Calculated properties

formula & symmetry & case & functional & strain energy per atom [meV per atom] & uniaxial stress σ (positive in tension) [GPa] \\
\hline
zirconium silicate & I41/amd & uniaxially strained by -1.5% along [110] & rigid-ion Morse (force field) & 1.575 & -3.048 \\